clean (100) surface of copper, surface Cu atom (bonded to 9 Cu, and to N of the adsorbate; 0.3 Å above the adsorbate-free surface's top heavy atom; one of 2 alike) beside intact adsorbed HfCp(NMe2)3, areal coverage of 0.99 per square nanometer / r2SCAN+rVV10 / lower end of the Cu–Cu bond-length range: 2.49 Å / longest Cu–Cu bond length: 3.23 Å / surface–adsorbate Cu–N bond length: 2.14 Å